DFT results

According to r2SCAN, the 99Ru Mössbauer spectrum of V2Ru5Si [Pbam] has an average Mössbauer isomer shift (IS) referenced to ruthenium metal of -0.09 mm/s.
According to r2SCAN, the 99Ru Mössbauer spectrum of Ru [Fmm2] has an average Mössbauer isomer shift (IS) referenced to ruthenium metal of 0.03 mm/s.
At the r2SCAN level, the 99Ru Mössbauer parameters of monoclinic Nb2FeRuAs2 [Pm] shows an average Mössbauer isomer shift (IS) referenced to ruthenium metal of -0.21 mm/s.
According to r2SCAN, the 99Ru Mössbauer spectrum of Hf3Ru4Ga [Pmmm] has an average Mössbauer isomer shift (IS) referenced to ruthenium metal of -0.24 mm/s.
According to r2SCAN, the 99Ru Mössbauer spectrum of Ti5NbRu6 [Immm] has an average Mössbauer isomer shift (IS) referenced to ruthenium metal of 0.03 mm/s.
According to r2SCAN, the 99Ru Mössbauer parameters of orthorhombic NbRuB [Pmma] has an average Mössbauer isomer shift (IS) referenced to ruthenium metal of -0.09 mm/s.
According to r2SCAN, the 99Ru Mössbauer parameters of orthorhombic VRu6Si5 [Cmmm] has an average Mössbauer isomer shift (IS) referenced to ruthenium metal of -0.40 mm/s.
According to r2SCAN, the 99Ru Mössbauer parameters of trigonal Y2ThRu3 [P-3m1] has an average Mössbauer isomer shift (IS) referenced to ruthenium metal of -0.19 mm/s.
At the r2SCAN level, the 99Ru Mössbauer spectrum of ZrTa2Ru2 [Cmcm] shows an average Mössbauer isomer shift (IS) referenced to ruthenium metal of -0.02 mm/s.
At the r2SCAN level, the 99Ru Mössbauer parameters of rhombohedral Ti3Ru4Ga [R-3m] shows an average Mössbauer isomer shift (IS) referenced to ruthenium metal of -0.16 mm/s.
According to r2SCAN, the 99Ru Mössbauer spectrum of Sc4FeRu3 [I4/mmm] has an average Mössbauer isomer shift (IS) referenced to ruthenium metal of -0.09 mm/s.
According to r2SCAN, the 99Ru Mössbauer parameters of orthorhombic VRu6Ga5 [Immm] has an average Mössbauer isomer shift (IS) referenced to ruthenium metal of -0.49 mm/s.
At the r2SCAN level, the 99Ru Mössbauer parameters of monoclinic Ba2Ru3B5 [C2] shows an average Mössbauer isomer shift (IS) referenced to ruthenium metal of -0.09 mm/s.
According to r2SCAN, the 99Ru Mössbauer spectrum of Sc3V3Ru10B4 [Amm2] has an average Mössbauer isomer shift (IS) referenced to ruthenium metal of -0.09 mm/s.
At the r2SCAN level, the 99Ru Mössbauer spectrum of Sc5TiRu6 [Cmmm] shows an average Mössbauer isomer shift (IS) referenced to ruthenium metal of -0.09 mm/s.
According to r2SCAN, the 99Ru Mössbauer parameters of orthorhombic CaRu2Sb3 [Cmcm] has an average Mössbauer isomer shift (IS) referenced to ruthenium metal of -0.64 mm/s.
At the r2SCAN level, the 99Ru Mössbauer parameters of tetragonal Zr2Ru5InB2 [P4/mbm] shows an average Mössbauer isomer shift (IS) referenced to ruthenium metal of -0.28 mm/s.
According to r2SCAN, the 99Ru Mössbauer spectrum of TiRuPt [Amm2] has an average Mössbauer isomer shift (IS) referenced to ruthenium metal of -0.14 mm/s.
According to r2SCAN, the 99Ru Mössbauer parameters of triclinic Y3Mn2Ru4 [P-1] has an average Mössbauer isomer shift (IS) referenced to ruthenium metal of 0.10 mm/s.
At the r2SCAN level, the 99Ru Mössbauer parameters of orthorhombic SrCa3Ru2O8 [Iba2] shows an average Mössbauer isomer shift (IS) referenced to ruthenium metal of -0.25 mm/s.
According to r2SCAN, the 99Ru Mössbauer spectrum of TaV3Ru6 [P21/m] has an average Mössbauer isomer shift (IS) referenced to ruthenium metal of 0.04 mm/s.
According to r2SCAN, the 99Ru Mössbauer parameters of tetragonal Ta4Ru5Ge [P4/mmm] has an average Mössbauer isomer shift (IS) referenced to ruthenium metal of -0.12 mm/s.
According to r2SCAN, the 99Ru Mössbauer spectrum of Nb3Ru2Ir [Cmmm] has an average Mössbauer isomer shift (IS) referenced to ruthenium metal of 0.06 mm/s.
According to r2SCAN, the 99Ru Mössbauer parameters of orthorhombic NbRu6Al5 [Cmmm] has an average Mössbauer isomer shift (IS) referenced to ruthenium metal of -0.35 mm/s.